| Formula | Case | Method | B-In distance at the transition state (a bond that the reaction forms) [Å] | C-In distance at the transition state (a bond that the reaction forms) [Å] | B-C distance at the transition state (a bond that the reaction breaks) [Å] | Lower bound on the transition state's imaginary frequency [cm-1] |
|---|---|---|---|---|---|---|
| clean (2×2)-reconstructed InN(0001) with indium adatoms | reaction B(C2H5)3(g) → B(C2H5)2* + C2H5* (dissociative adsorption; B(C2H5)2 goes to the In adatom and C2H5 to the In rest atom) at an adatom and the nearest rest atom (bare In and bare In), 1.30 nm² cell | r²SCAN+rVV10 | 2.48 | 2.33 | 2.02 | 403 |